First-principles data

Q: What does r2SCAN+rVV10 with HSE06 band edges give for an interstitial aluminum atom in 2H-molybdenum disulfide (remark: a lower state may be missing)?
A: The ε(+2/+1) − Ev is 0.47 eV and the Ec − ε(+2/+1) is 1.01 eV.

Task: estimate the r2SCAN+rVV10 result for initially bare Si0.5Ge0.5(100), with buckled dimers (p(2×2)), after adsorbing 9.8 Br per nm² (1.23 nm² supercell) (remark: a rebuilt layer, which a real surface needn't reach; one random arrangement of the alloy).
Answer: number of broken back bonds per cell 7

Task: estimate the r2SCAN+rVV10 result for cadmium-doped wurtzite ZnO (50% of cation sites) (no applied stress, one SQS realization with cell contents Zn₂₄Cd₂₄O₄₈).
Answer: Zn effective coordination number 4.0, mean Zn bond length 1.977 angstrom, Cd effective coordination number 4.0, mean Cd bond length 2.182 angstrom, O effective coordination number 3.7 and mean O bond length 2.053 angstrom

Q: What does DD-r2SCAN give for Ga on Si's site next to interstitial H in alpha-quartz SiO2 (P3221) (net spin 1 μB at charge -1 and 0 μB at charge -2, in a metastable form at charge -1) (remark: one charge is never the lowest (negative U); the pair isn't bound at some charges; one vibration describes it poorly; such values missed their lab check)?
A: The S (q = -1, from the q = -2 geometry) is 73, the ħω_eff, charge state q = -1, along the -1/-2 configuration coordinate is 34 meV, the S (q = -2, from the q = -1 geometry) is 42, the ħω_eff, charge state q = -2, along the -1/-2 configuration coordinate is 58 meV and the emission FWHM at 0 K for hole capture in charge state -2 is 0.74 eV.

Q: What does DFT-PBEsol give for GaN in the flat-layer P6_3/mmc-type hexagonal structure (planarity imposed), 25% of cation sites occupied by Gd (no applied stress, one SQS realization with cell contents Ga₃₆Gd₁₂N₄₈) (remark: not checked against measurements)?
A: The unit-cell dimension a is 3.491 angstrom and the unit-cell parameter c is 4.814 angstrom.

Q: What does HSE06 on r2SCAN geometries give for Ta-substituted In₂O₃ (Ia-3, 6.25% of the In sublattice, dopant concentration 1.9×10²¹ cm⁻³) (uncharged dopants in a regular array, each next to 6 oxygen atoms, r2SCAN lattice as before doping, point symmetry 2 at the dopant, SOC ignored) (remark: not checked against measurements; another form is close in energy, and other methods may prefer it)?
A: The mean energy of the lowest Ta d level in the conduction band (above the valence band edge) is 5.34 eV, the bottom of the lowest Ta d level in the conduction band (above the valence band edge) is 5.33 eV, the top of the lowest Ta d level in the conduction band (above the valence band edge) is 5.36 eV, the filling of the lowest Ta d level in the conduction band is 0.0 % and the share on Ta of the lowest Ta d level in the conduction band is 51 %.

Q: What does ωB97M-V//ωB97X-D3(BJ) give for the gas-phase dissociation AlMe(SiH3) → Al(SiH3) + CH3 (remark: not checked against measurements)?
A: The bond dissociation energy (BDE) at 0 K is 1.97 eV.

Task: estimate the rev-vdW-DF2 result for CH3N(CH2)NH2 adsorbed on Ir(111).
Answer: q_Bader(ads) 0.09 e, work function change upon adsorption at one adsorbate per 1.03 nm² -1.68 eV and harmonic ν_max of the adsorbate 3310 1/cm